First-principles data

r2SCAN run on rhombohedral La3Rh8Pt (R-3m, rhombohedral) finished: nearest neighbours (Rh–Rh) = 2.62 Å, nearest neighbours (Rh–Pt) = 2.76 Å, nearest neighbours (La–Rh) = 3.06 Å
r2SCAN+U run on monoclinic ordered NaW0.5Mo0.5O3 (P21/c, monoclinic) finished: field gradient Vzz (Na) = 0.55 ×10²¹ V/m², field gradient's asymmetry (Na) = 0.95, quadrupole coupling size (Na) = 1.40 MHz, highest NQR line (Na) = 0.795 MHz, field gradient Vzz (W) = -18.2 ×10²¹ V/m², field gradient's asymmetry (W) = 0.06
r2SCAN run on NbB (Pnma) finished: plasma frequency = 4.10 eV, rms Fermi velocity = 6.02 ×10⁵ m/s, resistivity times mean free path = 18.6 ×10⁻¹⁶ Ω m², lowest plasma frequency = 3.64 eV, highest plasma frequency = 4.58 eV, resistivity times mean free path along best axis = 15.9 ×10⁻¹⁶ Ω m²
r2SCAN run on orthorhombic Sc6IrAg5 (Cmmm, orthorhombic) finished: states at the Fermi level per eV per atom of its element (Sc 3d) = 0.85, states at the Fermi level per eV per atom of its element (Ir 5d) = 0.21, states at the Fermi level per eV per atom of its element (Ag 4d) = 0.074
r2SCAN+rVV10 shifted to the HSE06 gap run on monoclinic W(BO3)2 (C2/m, monoclinic) finished: onset of direct absorption at 1 per μm = 4.07 eV, calculated onset above band gap = 1.10 eV, onset of direct absorption at 10 per μm = 4.46 eV, direct absorption at 589 nm = 0.00 per μm, efficiency of an ideal solar cell 0.5 μm thick by direct absorption = 0.2 %
r2SCAN+U run on CeH2CP2O6 (C2/m) finished: mean Bader basin volume (Ce) = 15.2 Å³, mean Bader basin volume (H) = 5.7 Å³, mean Bader basin volume (C) = 12.9 Å³, mean Bader basin volume (P) = 3.5 Å³, mean Bader basin volume (O) = 15.7 Å³
r2SCAN run on tetragonal RhCuSi (P4/nmm, tetragonal) finished: reflectance (450 nm) = 56 %, reflectance (550 nm) = 54 %, reflectance (633 nm) = 52 %, reflectance (650 nm) = 51 %
HSE06 run on monoclinic C3H3O3N3 (C2/c, monoclinic) finished: calculated least direct gap = 6.55 eV, calculated band gap with spin-orbit coupling = 6.55 eV
r2SCAN+rVV10 run on triclinic C14H22CoN4O12 (P-1, triclinic) finished: formation energy = -0.63 eV per atom
r2SCAN run on B27 iron monoboride finished: field gradient Vzz (Fe) = -3.12 ×10²¹ V/m², field gradient's asymmetry (Fe) = 0.23, field gradient Vzz (B) = 0.27 ×10²¹ V/m², field gradient's asymmetry (B) = 0.68, quadrupole coupling size (B) = 0.264 MHz, highest NQR line (B) = 0.142 MHz
r2SCAN run on tetragonal Ba2Au4Ge3As (P-4m2, tetragonal) finished: absorption of a small sphere in water (400 to 700 nm) = 21 μm²/μm³, absorption of a small sphere in water (700 to 1350 nm) = 6.8 μm²/μm³
r2SCAN+U run on Rb4CdPu3O12 (Im-3m) finished: mean Bader basin volume (Rb) = 22.1 Å³, mean Bader basin volume (Cd) = 15.1 Å³, mean Bader basin volume (Pu) = 13.8 Å³, mean Bader basin volume (O) = 14.3 Å³